orthorhombic Co1 Pt2 Zr6 [Amm2] by r2SCAN => ε″ (interband, 0.5 eV) 109, ε″ (interband, 0.75 eV) 75, ε″ (interband, 1 eV) 57, ε″ (interband, 1.25 eV) 36, ε″ (interband, 1.5 eV) 26, ε″ (interband, 2 eV) 22
LaNiGe [I41md] by r2SCAN => g(EF) 0.75 per eV per atom
monoclinic As1 Se2 [C2/m] by r²SCAN+rVV10 => mean atoms-in-molecules (AIM) charge on As 0.63 e, mean atoms-in-molecules (AIM) charge on Se -0.32 e
orthorhombic Cu4 O9 P2 [Pnma] by r2SCAN => effective valence band density of states (300 K) 7.1e+20 cm^-3, splitting between the top valence band and the next same-spin band 0.01 eV, energy offset to the valence-band maximum of the other spin channel 0.01 eV